| compound | symmetry | functional | result |
|---|---|---|---|
| Sr3TiGe2O9 | P-3m1 | r2SCAN | mn* parallel to the (001) plane 0.82 m_0; effective electron mass in the c direction 1.1 m_0 |
| tetragonal SmPaGe2O8 | I-4m2, no. 119 | r2SCAN | effective electron mass in the c direction 15 m_0 |
| BaPb(BO3)2 | R-3 | r2SCAN | mn* parallel to the (001) plane 0.72 m_0; effective electron mass in the c direction 3.3 m_0 |
| monoclinic Cs2Mg2Te2Se | C2/m, no. 12 | r²SCAN+rVV10 | electron effective mass along a direction 20° from [100] 0.25 m_0; me* along b 0.26 m_0; electron effective mass at 20° from the normal to the ab plane 0.32 m_0 |
| Li2MnSiS4 | I-4 | r2SCAN | mn* parallel to the (001) plane 3.3 m_0; effective electron mass in the c direction 8.9 m_0 |
| scheelite-type NaLaMo2O8 | I-4, no. 82 | r2SCAN | mn* parallel to the (001) plane 2.1 m_0; effective electron mass in the c direction 25 m_0 |
| monoclinic RaAmF5 | C2/c, no. 15 | r2SCAN | electron eff. mass (2° off the (100) normal) 33 m_0 |
| triclinic YPTeSe3 | P-1, no. 2 | r²SCAN+rVV10 | electron eff. mass (18° off the (100) normal) 0.63 m_0; electron effective mass at 11° from [011] 0.91 m_0; electron effective mass at 17° from [1−11] 1.3 m_0 |
| rhombohedral Na4Pt3O8 | R-3m, no. 166 | r2SCAN | mn* parallel to the (001) plane 1.2 m_0; effective electron mass in the c direction 2.1 m_0 |
| monoclinic KZnPuO5 | C2/c, no. 15 | r2SCAN | electron effective mass along a direction 6° from [001] 1.4 m_0; me* along b 4.3 m_0; electron eff. mass (6° off the (100) normal) 5.4 m_0 |
| orthorhombic Rb(H2)(SeH) | Pmc21, no. 26 | r²SCAN+rVV10 | a-axis electron effective mass 0.76 m_0; me* along b 1.3 m_0; effective electron mass in the c direction 2.7 m_0 |
| orthorhombic Rb2FeO4 | Pnma, no. 62 | r²SCAN+U | me* along b 3.1 m_0; effective electron mass in the c direction 7.7 m_0 |
| triclinic Bi5MnFe4O15 | P1, no. 1 | r²SCAN+U | electron effective mass along a direction 3° from [100] 46 m_0 |
| K2VBr4Cl2 | C2/m | r²SCAN+U+rVV10 | electron eff. mass (15° off the (100) normal) 2.4 m_0; effective electron mass m*e (⊥ to that direction) 3.2 m_0 |
| rhombohedral Na4Tb3BiS8 | R-3m, no. 166 | r2SCAN | mn* parallel to the (001) plane 0.64 m_0; effective electron mass in the c direction 0.87 m_0 |
| C6H4BF3O2 | P-1 | r²SCAN+rVV10 | electron effective mass at 15° from [1−10] 1.8 m_0; electron effective mass at 9° from [110] 2.2 m_0; electron effective mass at 16° from the normal to the ab plane 3.5 m_0 |